DFT results

1. Ba₂ScHO₃ (P4/nmm): r2SCAN shifted to the HSE06 gap lowest photon energy with direct absorption coefficient α_dir ≥ 1 μm⁻¹ 5.14 eV, calculated energy difference ΔE (absorption onset minus band gap) 0.23 eV, lowest photon energy with direct absorption coefficient α_dir ≥ 10 μm⁻¹ 5.50 eV, direct absorption coefficient at 589 nm 0.00 per μm, ideal solar cell efficiency for a 0.5 μm thick absorber with direct absorption only 0.0 %
2. ZnCo2SbO6 (P1): r2SCAN+U shifted to the HSE06 gap lowest photon energy with direct absorption coefficient α_dir ≥ 1 μm⁻¹ 3.23 eV, calculated energy difference ΔE (absorption onset minus band gap) 0.08 eV, lowest photon energy with direct absorption coefficient α_dir ≥ 10 μm⁻¹ 3.31 eV, direct absorption coefficient at 589 nm 0.00 per μm, ideal solar cell efficiency for a 0.5 μm thick absorber with direct absorption only 2.6 %
3. C₂H₅O₃Re (P2₁/c): r2SCAN+rVV10 shifted to the HSE06 gap lowest photon energy with direct absorption coefficient α_dir ≥ 1 μm⁻¹ 5.12 eV, calculated energy difference ΔE (absorption onset minus band gap) 0.07 eV, lowest photon energy with direct absorption coefficient α_dir ≥ 10 μm⁻¹ 5.21 eV, direct absorption coefficient at 589 nm 0.00 per μm, ideal solar cell efficiency for a 0.5 μm thick absorber with direct absorption only 0.0 %
4. cesium rubidium plutonium chloride Cs₂RbPuCl₆ (P2₁/c): r2SCAN+rVV10 shifted to the HSE06 gap lowest photon energy with direct absorption coefficient α_dir ≥ 1 μm⁻¹ 6.04 eV, calculated energy difference ΔE (absorption onset minus band gap) 2.29 eV, lowest photon energy with direct absorption coefficient α_dir ≥ 10 μm⁻¹ 6.31 eV, direct absorption coefficient at 589 nm 0.00 per μm, ideal solar cell efficiency for a 0.5 μm thick absorber with direct absorption only 0.0 %
5. alpha-copper pyrophosphate: r2SCAN shifted to the HSE06 gap lowest photon energy with direct absorption coefficient α_dir ≥ 1 μm⁻¹ 4.35 eV, calculated energy difference ΔE (absorption onset minus band gap) 0.02 eV, lowest photon energy with direct absorption coefficient α_dir ≥ 10 μm⁻¹ 4.70 eV, direct absorption coefficient at 589 nm 0.00 per μm, ideal solar cell efficiency for a 0.5 μm thick absorber with direct absorption only 0.0 %
6. α-zinc phosphate: r2SCAN shifted to the HSE06 gap lowest photon energy with direct absorption coefficient α_dir ≥ 1 μm⁻¹ 6.49 eV, calculated energy difference ΔE (absorption onset minus band gap) 0.92 eV, lowest photon energy with direct absorption coefficient α_dir ≥ 10 μm⁻¹ 7.22 eV, direct absorption coefficient at 589 nm 0.00 per μm, ideal solar cell efficiency for a 0.5 μm thick absorber with direct absorption only 0.0 %
7. CsBaNpO4 (I4mm): r2SCAN shifted to the HSE06 gap lowest photon energy with direct absorption coefficient α_dir ≥ 1 μm⁻¹ 3.32 eV, calculated energy difference ΔE (absorption onset minus band gap) 0.54 eV, lowest photon energy with direct absorption coefficient α_dir ≥ 10 μm⁻¹ 5.66 eV, direct absorption coefficient at 589 nm 0.00 per μm, ideal solar cell efficiency for a 0.5 μm thick absorber with direct absorption only 1.6 %
8. francium magnesium gold sulfide FrMgAuS₂ (Cmme): r2SCAN+rVV10 shifted to the HSE06 gap lowest photon energy with direct absorption coefficient α_dir ≥ 1 μm⁻¹ 3.21 eV, calculated energy difference ΔE (absorption onset minus band gap) 0.29 eV, lowest photon energy with direct absorption coefficient α_dir ≥ 10 μm⁻¹ 3.97 eV, direct absorption coefficient at 589 nm 0.00 per μm, ideal solar cell efficiency for a 0.5 μm thick absorber with direct absorption only 3.2 %
9. thallium strontium uranium fluoride Tl₂SrUF₈ (Pmmm): r2SCAN+U shifted to the HSE06 gap lowest photon energy with direct absorption coefficient α_dir ≥ 1 μm⁻¹ 4.86 eV, calculated energy difference ΔE (absorption onset minus band gap) 1.33 eV, lowest photon energy with direct absorption coefficient α_dir ≥ 10 μm⁻¹ 6.11 eV, direct absorption coefficient at 589 nm 0.00 per μm, ideal solar cell efficiency for a 0.5 μm thick absorber with direct absorption only 0.0 %
10. CrTa₂O₅N (Pc): r2SCAN+U shifted to the HSE06 gap lowest photon energy with direct absorption coefficient α_dir ≥ 1 μm⁻¹ 3.73 eV, calculated energy difference ΔE (absorption onset minus band gap) 0.33 eV, lowest photon energy with direct absorption coefficient α_dir ≥ 10 μm⁻¹ 3.93 eV, direct absorption coefficient at 589 nm 0.00 per μm, ideal solar cell efficiency for a 0.5 μm thick absorber with direct absorption only 0.7 %
11. C10H24CdCl2N4S2 (P-1): r2SCAN+rVV10 shifted to the HSE06 gap lowest photon energy with direct absorption coefficient α_dir ≥ 1 μm⁻¹ 5.34 eV, calculated energy difference ΔE (absorption onset minus band gap) 0.33 eV, lowest photon energy with direct absorption coefficient α_dir ≥ 10 μm⁻¹ 5.39 eV, direct absorption coefficient at 589 nm 0.00 per μm, ideal solar cell efficiency for a 0.5 μm thick absorber with direct absorption only 0.0 %
12. potassium indium protactinium chloride KInPaCl₆ (P3̄1c): r2SCAN+rVV10 shifted to the HSE06 gap lowest photon energy with direct absorption coefficient α_dir ≥ 1 μm⁻¹ 4.69 eV, calculated energy difference ΔE (absorption onset minus band gap) 1.32 eV, lowest photon energy with direct absorption coefficient α_dir ≥ 10 μm⁻¹ 5.25 eV, direct absorption coefficient at 589 nm 0.00 per μm, ideal solar cell efficiency for a 0.5 μm thick absorber with direct absorption only 0.2 %
13. PbH₃SBr₃ (Cm): r2SCAN shifted to the HSE06 gap + SOC lowest photon energy with direct absorption coefficient α_dir ≥ 1 μm⁻¹ 2.97 eV, calculated energy difference ΔE (absorption onset minus band gap) 0.22 eV, lowest photon energy with direct absorption coefficient α_dir ≥ 10 μm⁻¹ 3.24 eV, direct absorption coefficient at 589 nm 0.00 per μm, ideal solar cell efficiency for a 0.5 μm thick absorber with direct absorption only 4.5 %
14. SmGdO₂Cl₂ (P4mm): r2SCAN shifted to the HSE06 gap (remark: 4f levels left out) lowest photon energy with direct absorption coefficient α_dir ≥ 1 μm⁻¹ 6.24 eV, calculated energy difference ΔE (absorption onset minus band gap) 0.03 eV, lowest photon energy with direct absorption coefficient α_dir ≥ 10 μm⁻¹ 6.36 eV, direct absorption coefficient at 589 nm 0.00 per μm, ideal solar cell efficiency for a 0.5 μm thick absorber with direct absorption only 0.0 %
15. potassium mercury indium sulfide KHg₂InS₄ (I222): r2SCAN+rVV10 shifted to the HSE06 gap lowest photon energy with direct absorption coefficient α_dir ≥ 1 μm⁻¹ 2.98 eV, calculated energy difference ΔE (absorption onset minus band gap) 0.38 eV, lowest photon energy with direct absorption coefficient α_dir ≥ 10 μm⁻¹ 3.79 eV, direct absorption coefficient at 589 nm 0.00 per μm, ideal solar cell efficiency for a 0.5 μm thick absorber with direct absorption only 4.2 %
16. ordered KI₀.₅Br₀.₅ (R3̄m): r2SCAN shifted to the HSE06 gap + SOC lowest photon energy with direct absorption coefficient α_dir ≥ 1 μm⁻¹ 4.80 eV, calculated energy difference ΔE (absorption onset minus band gap) 0.19 eV, lowest photon energy with direct absorption coefficient α_dir ≥ 10 μm⁻¹ 6.01 eV, direct absorption coefficient at 589 nm 0.00 per μm, ideal solar cell efficiency for a 0.5 μm thick absorber with direct absorption only 0.0 %